{"compound": "YCo₂Ga₃", "space_group": "P6/mmm, hexagonal", "method": "r2SCAN", "optical dielectric constant (real part, 633 nm)": -2.6, "imaginary part of the dielectric constant at a wavelength of 633 nm": 18}
{"compound": "La₆NiBi₂", "space_group": "P6̄2m, hexagonal", "method": "r2SCAN+rVV10", "average atomic basin volume of lanthanum from Bader analysis [Å^3]": 29.2, "average atomic basin volume of nickel from Bader analysis [Å^3]": 27.5, "average atomic basin volume of bismuth from Bader analysis [Å^3]": 41.6}
{"compound": "Ti₃Co₄Cu", "space_group": "R3̄m, rhombohedral", "method": "r2SCAN", "Ti 3d electron count per atom (filled states)": 3.0, "band center ε_3d − E_F of occupied Ti states [eV]": -2.37, "Co 3d electron count per atom (filled states)": 7.9, "band center ε_3d − E_F of occupied Co states [eV]": -2.32, "Cu 3d electron count per atom (filled states)": 9.7, "band center ε_3d − E_F of occupied Cu states [eV]": -3.03}
{"compound": "BaSrRh₂N₂", "space_group": "P4̄m2, tetragonal", "method": "r2SCAN", "ħω_p [eV]": 4.92, "rms Fermi velocity ⟨v_F²⟩^(1/2) [×10⁵ m/s]": 7.13, "ρ_0λ product [×10⁻¹⁶ Ω m²]": 14.9, "lowest plasma frequency ω_p [eV]": 1.41, "plasma frequency along the direction where it is highest [eV]": 5.94, "product of resistivity and electron mean free path along the most favourable axis [×10⁻¹⁶ Ω m²]": 10.3}
{"compound": "K₂(PF₆)Br", "space_group": "C2/m, monoclinic", "method": "HSE06", "calculated band gap [eV]": 6.0}
{"compound": "Ba₂GaGeAs", "space_group": "P2₁/m, monoclinic", "method": "r2SCAN+rVV10", "small-sphere absorption in water over the 400–700 nm range [μm²/μm³]": 14, "small-sphere absorption in water over the 700–1350 nm range [μm²/μm³]": 4.9}
{"compound": "Sc₃P₂S", "space_group": "P3̄m1, trigonal", "method": "r2SCAN", "L* value": 63, "a*": 2, "yellowness (b*)": -4, "CIELAB chroma": 4}
{"compound": "HoY2N3", "space_group": "P-3m1", "method": "r2SCAN shifted to the HSE06 gap", "remark": "4f levels left out", "calculated onset–gap separation (E_onset − E_gap) [eV]": 0.46, "threshold energy for direct absorption of 10 per micrometer [eV]": 1.61, "coefficient of direct absorption for 589 nm light [per μm]": 19, "ideal solar cell efficiency η (thickness L = 0.5 μm, direct absorption) [%]": 19.5}
{"compound": "K₂LaNpS₄", "space_group": "P2/m, monoclinic", "method": "r2SCAN+rVV10 shifted to the HSE06 gap", "calculated onset–gap separation (E_onset − E_gap) [eV]": 0.31, "threshold energy for direct absorption of 10 per micrometer [eV]": 2.53, "coefficient of direct absorption for 589 nm light [per μm]": 0.53, "ideal solar cell efficiency η (thickness L = 0.5 μm, direct absorption) [%]": 17.6}
{"compound": "Y₂RuSi", "space_group": "P2₁/m, monoclinic", "method": "r2SCAN", "average atomic basin volume of yttrium from Bader analysis [Å^3]": 16.8, "average atomic basin volume of ruthenium from Bader analysis [Å^3]": 28.9, "average atomic basin volume of silicon from Bader analysis [Å^3]": 25.4}
{"compound": "Hf4Co2In5", "space_group": "P2/m", "method": "r2SCAN", "Co-site μ_spin magnitude (incl. SOC) [Bohr magnetons]": 0.92}
{"compound": "Co3Mn3Sn2O16", "space_group": "Cm", "method": "r2SCAN+U", "B_0 [GPa]": 147}
{"compound": "LiBaB₃S₆", "space_group": "Cc, monoclinic", "method": "HSE06", "calculated band gap [eV]": 3.8}
{"compound": "Sc₁₂Ni₆Cu", "space_group": "Im3̄, cubic", "method": "r2SCAN", "volume per atom [Å^3/atom]": 19}
{"compound": "C5H12CdCl3N", "space_group": "Cc", "method": "r2SCAN+rVV10", "electron band mass [m_e]": 0.90}
{"compound": "PbY₂I₂", "space_group": "P3̄m1, trigonal", "method": "r2SCAN+rVV10 shifted to the HSE06 gap", "calculated onset–gap separation (E_onset − E_gap) [eV]": 0.60, "threshold energy for direct absorption of 10 per micrometer [eV]": 1.00, "coefficient of direct absorption for 589 nm light [per μm]": 18, "ideal solar cell efficiency η (thickness L = 0.5 μm, direct absorption) [%]": 4.3}